Compound  Symmetry  Method  Result
AlZnCuNb  Pmmm, orthorhombic  r2SCAN  bulk modulus 146 GPa
VRb2Cl4  I4/mmm, tetragonal  r2SCAN+U+rVV10  in-plane (ab) hole effective mass 5.5 m_e
In3Pt2MgBa2  Cm, monoclinic  r2SCAN  ρλ along the worst axis 35.2 ×10⁻¹⁶ Ω m²
Zn2La8Ge  C2/m, monoclinic  r2SCAN  stiffness coefficient c11 57.5 GPa; stiffness coefficient c12 15.5 GPa; stiffness coefficient c13 30.6 GPa; stiffness coefficient c22 52.7 GPa; stiffness coefficient c23 32.7 GPa; stiffness coefficient c33 49.9 GPa
CoPS  Pbca  r2SCAN  average atomic basin volume of cobalt from Bader analysis 9.7 Å^3; average atomic basin volume of phosphorus from Bader analysis 13.9 Å^3; average atomic basin volume of sulfur from Bader analysis 16.3 Å^3
PtMn2Sb6  P-31m, trigonal  r2SCAN  Fermi-level DOS projected onto Mn 3d orbitals (per eV per Mn atom) 0.37; Fermi-level DOS projected onto Pt 5d orbitals (per eV per Pt atom) 0.22; Fermi-level DOS projected onto Sb 5s orbitals (per eV per Sb atom) 0.033; Fermi-level DOS projected onto Sb 5p orbitals (per eV per Sb atom) 0.27
GaAuYLa  F-43m, cubic  r2SCAN  Im ε_inter at ħω = 0.5 eV 86; Im ε_inter at ħω = 0.75 eV 46; Im ε_inter at ħω = 1 eV 26; Im ε_inter at ħω = 1.25 eV 27; Im ε_inter at ħω = 1.5 eV 24; Im ε_inter at ħω = 2 eV 17
BiSnZn2Ba  P4/nmm, tetragonal  r2SCAN+rVV10  small-sphere absorption in water over the 400–700 nm range 12 μm²/μm³; small-sphere absorption in water over the 700–1350 nm range 5.0 μm²/μm³
ZnPt9V2  P4/mmm, tetragonal  r2SCAN  V 3d PDOS per atom integrated over occupied states 3.7; normalized first moment of the occupied V 3d projected density of states about EF -2.37 eV; Pt 5d PDOS per atom integrated over occupied states 9.0; normalized first moment of the occupied Pt 5d projected density of states about EF -3.75 eV; Zn 3d PDOS per atom integrated over occupied states 10; normalized first moment of the occupied Zn 3d projected density of states about EF -7.20 eV
ordered In0.25Ga0.5Al0.25  P4/mmm, tetragonal  r2SCAN  enthalpy of formation 0.12 eV per atom
Pd5Ca6  Immm, orthorhombic  r2SCAN  unscreened plasma energy of the conduction electrons 3.47 eV; minimum unscreened ħω_p over polarizations 3.35 eV; first (lowest) plasmon energy 9.49 eV; Q_LSP (−ε′/ε″) at 633 nm 1.2; solar absorptance at zero transmittance 33 %; luminous transmittance of a 10 nm thick film 47 %
iridium tetraiodide  C2/m, monoclinic  r2SCAN+rVV10  mean Bader charge on iridium atoms 0.16 e; mean Bader charge on iodine atoms -0.04 e
Al5Ti4  I4/mmm, tetragonal  r2SCAN  average atomic basin volume of titanium from Bader analysis 13.7 Å^3; average atomic basin volume of aluminum from Bader analysis 17.9 Å^3
CoLi4O4  P-1, triclinic  r2SCAN+U  CBM effective mass 41.00 m_e
MoCuTeO6  P-42_1m, tetragonal  r2SCAN+rVV10  NN Mo–O separation 1.71 Å; NN Te–O separation 1.92 Å; NN Cu–O separation 2.03 Å
C30H20Co2N6O8  P-1, triclinic  r2SCAN+rVV10  NN C–H separation 1.08 Å; NN C–O separation 1.25 Å; NN C–N separation 1.33 Å; NN Co–O separation 2.03 Å